First-principles data

vdW-DF3-opt2 run on C14 TiCr₂ [P6₃/mmc] finished: lattice constant a = 4.843 Å, lattice constant c = 7.764 Å [measured: a = 4.932, c = 7.961 Å (MgZn2 type (C14), high-temperature form)]